Formula & Symmetry & Functional & Lowest plasmon [eV] & Width of clear window above plasmon [eV] \\
\hline
Ba8PdPt3 & R-3m & r²SCAN+rVV10 & 2.63 & 0.00 \\